| crystal | system | method | remark | result |
|---|---|---|---|---|
| P-4m2 phase of InAlP₂ with magnesium substituted for 6.25% of its aluminum atoms (6.8×10²⁰ dopants per cm³) | ordered alloy, periodically repeated neutral dopants, lattice constants fixed at the undoped r2SCAN values, no SOC | HSE06 on r2SCAN geometries | this method missed its lab check | Drude effective mass for an equal density of holes in the rigid bands of the undoped host 0.637 m0; unscreened plasma energy of the undoped host in the rigid-band approximation at the same hole concentration 1.21 eV |
| 2H-MoSe₂ (P63/mmc) substitutionally doped with vanadium to 6.7×10²⁰ cm⁻³ (4.17% of the molybdenum sites) | layered bulk crystal, periodic neutral dopants, pristine r2SCAN+rVV10 cell, no SOC | r2SCAN on r2SCAN+rVV10 geometries | the same calculation in HSE06 missed its lab check | Drude effective mass for an equal density of holes in the rigid bands of the undoped host 1.00 m0; unscreened plasma energy of the undoped host in the rigid-band approximation at the same hole concentration 0.963 eV |
| P-4m2 InAlP₂ doped with 6.8×10^20 cm^-3 Te on P sites (3.12% substitution) | ordered alloy, periodically repeated neutral dopants, lattice constants fixed at the undoped r2SCAN values, no SOC | LAK on r2SCAN geometries | the same calculation in HSE06 missed its lab check; the sampled k-points may miss some valleys | m*e,opt of the undoped host at matched carrier density with jellium compensation 0.463 m0; unscreened ωp of the jellium-compensated pristine host at equal electron concentration 1.42 eV |
| Si3Ge (P-4m2) with Ga on 0.521% of the Si sites (1.9×10²⁰ cm⁻³) | ordered alloy, periodic array of neutral dopants, site beside 2 Si and 2 Ge, at the undoped r2SCAN lattice, site symmetry mm2, no spin-orbit coupling | r2SCAN | the same calculation in HSE06 missed its lab check; another form is close in energy, and other methods may prefer it | Drude effective mass for an equal density of holes in the rigid bands of the undoped host 0.315 m0; unscreened plasma energy of the undoped host in the rigid-band approximation at the same hole concentration 0.908 eV |